Computed values

r2SCAN predicts that SrScIr (P4/nmm) has a magnetization M of 0.00 Bohr magnetons per atom.
r2SCAN+rVV10 predicts that the (10-11) surface of K2Au (P63/mmc) has a specific surface energy of 0.15 J/m2.
r2SCAN gives orthorhombic Ba$_{8}$SnO$_{6}$ (Cmcm) a bulk elastic modulus of 47 GPa.
r2SCAN gives rhombohedral ScZr$_{2}$B$_{6}$ (R$\bar{3}$m) a D$_{calc}$ of 5.28 g/cc, a cohesive energy (E$_{coh}$) of 6.86 eV atom⁻¹ and an electronic DOS g(E$_{F}$) of 0.177 per eV per atom.
r2SCAN predicts that a (10$\bar{1}$2)-oriented hexagonal ScAlZr$_{2}$N$_{2}$ surface (P6$_{3}$/mmc) has a WF of 3.42 eV.
r2SCAN+rVV10 predicts that Ca3CdO4 (Cmmm) has a D$_{calc}$ of 4.59 g/cc, a decomposition energy (negative if stable) of 1 meV atom⁻¹ and a cohesive energy (E$_{coh}$) of 5.22 eV atom⁻¹.
r2SCAN+rVV10 gives Li2Mg2SbAs (I-42d) a bulk elastic modulus of 46 GPa.
r2SCAN gives TlV3S6 (Cm) a ΔH$_{f}$ of -1.01 eV atom⁻¹.
r2SCAN+rVV10, against HSE06's band edges gives Pd$_\text{Ag}$ in rhombohedral Cs$_{3}$Ag$_{3}$Sb$_{2}$ (R$\bar{3}$m) an acceptor ionization energy of 0.95 eV, a distance of the deepest charge transition level from the closer band edge of 0.83 eV, an acceptor-related emission peak energy of 0.53 eV and a classical capture barrier of 0.24 eV.
HSE06 gives tetragonal Cu$_{2}$CdAl$_{3}$PS$_{5}$ (P$\bar{4}$) a calculated min. direct gap of 2.60 eV and a calculated SOC-corrected band gap of 2.60 eV.
RPBE gives Lu5W2N5 (I4/mmm) (compare: mixture) a V$_{0}$ (RPBE) of 14.33 Å³/atom and a formation energy computed using the RPBE functional of -1.240 eV atom⁻¹.
PBEsol gives monoclinic Y$_{5}$AlSi$_{6}$O$_{21}$ (C2) a ΔH$_{f}$ of -3.23 eV atom⁻¹.